Calculated properties

formula	system	theory	remark	result
amorphous-phase InGaZnO4	O atom (neighbours Ga at 1.89 Å (which has 4 O), Ga at 2.04 Å (5 O), Zn at 2.08 Å (4 O), Zn at 2.16 Å (4 O); 3.71 Å from the defect) at an O vacancy (charge +2; the missing O was bonded to 1 Ga and 2 Zn; nearest metals Zn at 2.3 Å, Zn at 3.0 Å, Ga at 3.4 Å, Zn at 3.5 Å and Ga at 3.6 Å)	LAK with a full core hole on r2SCAN geometries	such values missed their lab check; a learned potential made the glass; includes a lasting rearrangement of the glass	shift of the onset of the O K-edge absorption (relative to the same atom without the defect) 0.08 eV; shift of the centroid of the O K-edge absorption (relative to the same atom without the defect) 0.04 eV
a-InGaZnO (In:Ga:Zn = 1:1:4)	hydroxyl's O at interstitial H (charge +1)	r2SCAN with half a core hole	such values missed their lab check; a learned potential made the glass; some sites include a lasting rearrangement of the glass	shift of the onset of the O K-edge absorption (relative to the same atom without the defect, mean over the 3 sites where it's bonded to 1 Ga and 2 Zn) 1.90 eV; shift of the onset of the O K-edge absorption (relative to the same atom without the defect, mean over the 4 sites where it's bonded to 1 In and 2 Zn) 2.08 eV; shift of the onset of the O K-edge absorption (relative to the same atom without the defect, mean over the 3 sites where it's bonded to 3 Zn) 2.04 eV; shift of the centroid of the O K-edge absorption (relative to the same atom without the defect, mean over 15 sites) 1.39 eV; shift of the centroid of the O K-edge absorption (relative to the same atom without the defect, lowest of 15 sites) 0.92 eV; shift of the centroid of the O K-edge absorption (relative to the same atom without the defect, highest of 15 sites) 1.86 eV
indium zinc oxide (amorphous, 1 In per 3 Zn)	O atom (of a hydroxyl; neighbours Zn at 2.16 Å (which has 4 O), In at 2.25 Å (5 O), Zn at 2.26 Å (5 O); H at 0.974 Å; 0.97 Å from the defect) at interstitial H (charge +1; as a hydroxyl; nearest metals Zn at 2.2 Å, Zn at 2.3 Å, In at 2.7 Å, In at 2.8 Å and Zn at 2.9 Å)	LAK with a full core hole on r2SCAN geometries	such values missed their lab check; a learned potential made the glass	shift of the onset of the O K-edge absorption (relative to the same atom without the defect) 1.89 eV; shift of the centroid of the O K-edge absorption (relative to the same atom without the defect) 0.69 eV
amorphous In-Ga-Zn oxide (In:Ga:Zn = 5:1:3)	O atom (neighbours In at 2.09 Å (which has 5 O), In at 2.11 Å (5 O), In at 2.15 Å (5 O); 1.93 Å from the defect) at an O vacancy (charge +2; the missing O was bonded to 4 In; nearest metals In at 2.1 Å, In at 2.4 Å, In at 2.5 Å, In at 2.6 Å and Zn at 3.7 Å)	r2SCAN with half a core hole	such values missed their lab check; a learned potential made the glass	shift of the onset of the O K-edge absorption (relative to the same atom without the defect) -0.22 eV; shift of the centroid of the O K-edge absorption (relative to the same atom without the defect) -0.30 eV
indium gallium oxide (amorphous, 1 In per 1 Ga)	O atom (of a hydroxyl; neighbours Ga at 1.96 Å (which has 5 O), In at 2.09 Å (6 O); H at 1.008 Å; 1.01 Å from the defect) at interstitial H (charge +1; as a hydroxyl; nearest metals Ga at 2.5 Å, Ga at 2.7 Å, In at 2.7 Å, In at 2.7 Å and Ga at 2.8 Å)	r2SCAN with a full core hole	such values missed their lab check; a learned potential made the glass	shift of the onset of the O K-edge absorption (relative to the same atom without the defect) 1.89 eV; shift of the centroid of the O K-edge absorption (relative to the same atom without the defect) 1.36 eV
a-InGaZnO (In:Ga:Zn = 4:1:1)	hydroxyl's O at interstitial H (charge +1)	LAK with a full core hole on r2SCAN geometries	such values missed their lab check; a learned potential made the glass; some sites aren't minima in HSE06; some sites include a lasting rearrangement of the glass	shift of the onset of the O K-edge absorption (relative to the same atom without the defect, mean over the 3 sites where it's bonded to 2 In) 2.08 eV; shift of the onset of the O K-edge absorption (relative to the same atom without the defect, mean over the 5 sites where it's bonded to 2 In and 1 Zn) 1.86 eV; shift of the onset of the O K-edge absorption (relative to the same atom without the defect, mean over the 5 sites where it's bonded to 3 In) 2.24 eV; shift of the centroid of the O K-edge absorption (relative to the same atom without the defect, mean over 16 sites) 1.07 eV; shift of the centroid of the O K-edge absorption (relative to the same atom without the defect, lowest of 16 sites) 0.76 eV; shift of the centroid of the O K-edge absorption (relative to the same atom without the defect, highest of 16 sites) 1.36 eV
a-InGaZnO (In:Ga:Zn = 1:3:2)	O atom (neighbours Ga at 1.96 Å (which has 5 O), Zn at 1.97 Å (4 O), Zn at 1.98 Å (5 O), Zn at 2.06 Å (4 O); 3.55 Å from the defect) at an O vacancy (charge 0; the missing O was bonded to 1 In, 1 Ga and 2 Zn; nearest metals Ga at 1.4 Å, Zn at 1.4 Å, In at 2.5 Å, Zn at 2.7 Å and Zn at 3.4 Å)	r2SCAN with half a core hole	such values missed their lab check; a learned potential made the glass	shift of the onset of the O K-edge absorption (relative to the same atom without the defect) -0.06 eV; shift of the centroid of the O K-edge absorption (relative to the same atom without the defect) 0.09 eV
amorphous-phase In2O3	O atom (neighbours In at 2.04 Å (which has 4 O), In at 2.08 Å (6 O), In at 2.15 Å (5 O); 2.31 Å from the defect) at an O vacancy (charge 0; the missing O was bonded to 4 In; nearest metals In at 1.8 Å, In at 2.0 Å, In at 2.6 Å, In at 3.0 Å and In at 3.7 Å)	r2SCAN with a full core hole	such values missed their lab check; a learned potential made the glass; it may ionize in a larger cell	shift of the onset of the O K-edge absorption (relative to the same atom without the defect) -0.48 eV; shift of the centroid of the O K-edge absorption (relative to the same atom without the defect) -0.37 eV
amorphous-phase Ga2O3	O atom (neighbours Ga at 1.82 Å (which has 5 O), Ga at 1.84 Å (4 O), Ga at 1.89 Å (4 O); 3.07 Å from the defect) at an O vacancy (charge +2; the missing O was bonded to 3 Ga; nearest metals Ga at 2.2 Å, Ga at 2.4 Å, Ga at 2.7 Å, Ga at 3.4 Å and Ga at 3.5 Å)	r2SCAN with half a core hole	such values missed their lab check; a learned potential made the glass	shift of the onset of the O K-edge absorption (relative to the same atom without the defect) -0.26 eV; shift of the centroid of the O K-edge absorption (relative to the same atom without the defect) -0.08 eV